[BEEF-vdW] Ni4Si4Ti2Zr (space group Immm) (remark: doubtful: it includes the strain energy of another functional's geometry): E_mix (ref. Ti3Ni4Si4 and Zr3Ni4Si4, both Immm) = -23.98 meV/atom